orthorhombic TiSi (titanium monosilicide) (space group Pnma, no. 62), Si vacancy
functional: r2SCAN meta-GGA
remark: not checked against measurements; uses lower magnetic states in which it wasn't relaxed
migration volume (along b): 0.0 Å³
Vineyard attempt frequency (along b): 8.0 THz
magnitude of the saddle's imaginary frequency (along b): 4.6 THz

clean C54-TiSi2(001), intact adsorbed HfCl4, coverage 0.64 per nm²
functional: r²SCAN on r²SCAN+rVV10 geometries
remark: the thin slab distorts; the surface is metastable, as it has a lower form; partly dissociated, with a bond stretched by over 18%
work function with the adsorbate: 4.51 eV

perovskite SrTiO3 with 4 La for Sr and 4 Sc for Ti in 8 formula units, one quasi-random cell, stress-free, space group P1
functional: r²SCAN+rVV10
remark: not checked against measurements
mean bond length of Sr: 2.683 Å
shortest bond of Sr: 2.441 Å
effective coordination number of Sr: 8.7
largest displacement of Sr from its ideal site: 0.16 Å
mean bond length of La: 2.577 Å
shortest bond of La: 2.353 Å

transition state of the gas-phase abstraction Ru(C2H5)Cp(CO)2 + NH2 → Ru(CH3CH)Cp(CO)2 + NH3, doublet path
functional: ωB97X-D3(BJ)
C-H distance (breaking bond): 1.25 Å
C-H Mayer bond order (breaking bond): 0.59
N-H distance (forming bond): 1.37 Å
N-H Mayer bond order (forming bond): 0.47

α-cristobalite SiO2(101) with 4.9 single silanols per nm², C atom (in CH3AlCl; bonded to 3 H and Al) of the adsorbed product of the step O-H* + AlMe2Cl → O-AlMeCl* + CH4, coverage 0.61 per nm²
functional: r²SCAN on r²SCAN+rVV10 geometries
remark: the product may have lower forms
Bader charge of C (ground state): -0.73 e
Bader charge of C (with the core hole, counting its charge): -1.36 e
adsorbate's gain of Bader electrons with the core hole (which overstates the charge transfer): 0.09

m-phase Hf0.5Zr0.5O2 (P21/c) with a germanium content of 6.25% of all cations, clamped to the polar phase's (001) plane at -3% biaxial strain, in its own lowest orientation, one quasi-random Hf15Zr15Ge2O64 cell
functional: HSE06 on r²SCAN+rVV10 geometries
remark: not checked against measurements
calculated band gap (counting any defect levels): 5.2 eV

O-covered Mo(110) (0.50 ML, threefold sites, 2×1), C atom (bonded to 2 O and C) of intact adsorbed EtCOOH, coverage 0.89 per nm²
functional: PBEsol ΔSCF on r²SCAN+rVV10 geometries
remark: its lab check passed, but had no case like this
core-level C 1s binding energy (from the Fermi level, calibrated to one measured line): 287.48 eV

the gas-phase dissociative electron attachment e⁻ + CFBrI2 → CBrI2 + F⁻
functional: B2GP-PLYP-D3(BJ)//ωB97X-D3(BJ)
remark: not checked against measurements
thermochemical threshold energy at 0 K: 0.84 eV

monoclinic hafnia, Ta at an interstitial site, net spin 1 μB at charge +4 and 0 μB at charge +3
functional: r2SCAN meta-GGA
remark: the spin is unsure; such values missed their lab check
relaxation energy (charge +4, from the geometry of charge +3): 0.75 eV
Huang Rhys factor (charge +4, from the geometry of charge +3): 17
effective phonon energy (charge +4, along the +4/+3 configuration coordinate): 34 meV
relaxation energy (charge +3, from the geometry of charge +4): 0.72 eV
Huang Rhys factor (charge +3, from the geometry of charge +4): 17
effective phonon energy (charge +3, along the +4/+3 configuration coordinate): 33 meV

interstitial F in amorphous InGaZnO4 (cooling rate of 270 × 10¹² K/s), at a site where it rests at charge -1 as a fluoride ion, with F bonded to In at 2.12 Å, In at 2.21 Å, Fermi level at the conduction band minimum, against ½F2
functional: DD-PBE0
remark: a learned potential made the glass; not checked against measurements; one site in one model
formation energy (charge -1): -3.78 eV

splitting of chemisorbed MoF3 into adsorbed MoF2 and a fluorine adatom on Si-terminated Mo5Si3(110)
functional: harmonic transition-state theory on optB88-vdW//rev-vdW-DF2
remark: the same calculation in rev-vdW-DF2 missed its lab check on barriers
log10 of the forward rate constant in s⁻¹ (200 °C): 11.1
log10 of the forward rate constant in s⁻¹ (300 °C): 11.4
log10 of the forward rate constant in s⁻¹ (400 °C): 11.7
log10 of the backward rate constant in s⁻¹ (300 °C, per site at unit coverages): 7.8

CHCO adsorbed on Co(0001)
functional: rev-vdW-DF2
net Bader charge on the adsorbate: -0.89 e
work function change on adsorption (one adsorbate per 0.85 nm²): -0.03 eV
highest harmonic wavenumber of the adsorbate: 3001 cm-1